First-principles data

Ti3S in Cmcm by DFT-r2SCAN -> DOS within ~0.4 eV of EF 0.738 states/eV per atom
In4HgSeTeS in Pm, 2 + 2 superlattice by DFT-r2SCAN -> DOS within ~0.4 eV of EF 0.318 states/eV per atom
Sc4AuCuAgCd in R-3m, 2 + 2 superlattice by DFT-PBEsol -> DOS within ~0.4 eV of EF 0.924 states/eV per atom
scandium monoselenide in P63/mmc by DFT (LDA) -> DOS within ~0.4 eV of EF 0.533 states/eV per atom